First-principles data

Na2MgCl4 in Pbam, orthorhombic was studied in G₀W₀@r2SCAN, where its G0W0 onset of fast impact ionisation for electrons equals 13.2 eV, its fast impact ionisation onset E_onset for holes (G₀W₀) equals 13.2 eV, its one-shot GW lifetime of electrons 15 eV above the bottom of the conduction band equals 2.89 fs and its one-shot GW band gap adopted for the impact-ionization rate calculation equals 8.31 eV.